First-principles data

crystal	symmetry	theory	bulk modulus [GPa]
ordered Si3Sn0.5Ge1.5C	Fmm2, orthorhombic	HSE	100
YHgO6I	P312	MACE-MPA-0 (machine-learned potential)	121